{"formula": "non-crystalline GeO2", "case": "reaction Ge-O + NH3 → Ge-NH2 + H-O of one molecule with one Ge-O bond, at one 1.76 Å bond picked as typical, with the attacked Ge bonded to O at 1.74, O at 1.75, O at 1.76 and O at 1.77 Å, and the leaving O to 2 Ge at an angle of 126° to the bond, at the transition state", "xc": "r2SCAN+rVV10", "remark": "a learned potential made the glass; other bonds change too; the highest of 2 saddles; the attacked bond doesn't fully break; a higher saddle may lie on the way", "q_Bader(attacked Ge) [e]": 2.51, "q_Bader(leaving O) [e]": -1.26, "Bader charge on the N atom of the molecule [e]": -1.33, "atoms-in-molecules (AIM) net charge of the transferred hydrogen [e]": 0.65}
{"formula": "non-crystalline GeSe2", "case": "reaction Ge-Se + HF → Ge-F + H-Se of one molecule with one Ge-Se bond, at one 2.56 Å bond picked for a low transition state, with the attacked Ge bonded to 2 Se, and the leaving Se to 2 Ge at an angle of 111° to the bond, with the molecule beside it, before it reacts", "xc": "r2SCAN+rVV10", "remark": "a learned potential made the glass", "q_Bader(attacked Ge) [e]": 0.74, "q_Bader(leaving Se) [e]": -0.58, "Bader charge on the F atom of the molecule [e]": -0.81, "atoms-in-molecules (AIM) net charge of the transferred hydrogen [e]": 0.69}
{"formula": "non-crystalline GeS2", "case": "reaction Ge-S + HBr → Ge-Br + H-S of one molecule with one Ge-S bond, at one 2.21 Å bond picked as typical, with the attacked Ge bonded to 4 S, and the leaving S to 2 Ge at an angle of 98° to the bond, in the product", "xc": "r2SCAN+rVV10", "remark": "a learned potential made the glass; other bonds change too", "q_Bader(attacked Ge) [e]": 1.36, "q_Bader(leaving S) [e]": -0.39, "Bader charge on the Br atom of the molecule [e]": -0.41, "atoms-in-molecules (AIM) net charge of the transferred hydrogen [e]": 0.04}
{"formula": "non-crystalline GeSe", "case": "reaction Ge-Ge + HCl → Ge-Cl + H-Ge of one molecule with one Ge-Ge bond, at one 2.52 Å bond picked as typical, with the attacked Ge bonded to 4 Ge, and the leaving Ge to 2 Se and 2 Ge at angles of 85°, 114° and 120° to the bond, at the transition state", "xc": "r2SCAN+rVV10", "remark": "a learned potential made the glass; other bonds change too", "q_Bader(attacked Ge) [e]": 0.26, "q_Bader(leaving Ge) [e]": 0.63, "Bader charge on the Cl atom of the molecule [e]": -0.57, "atoms-in-molecules (AIM) net charge of the transferred hydrogen [e]": -0.09}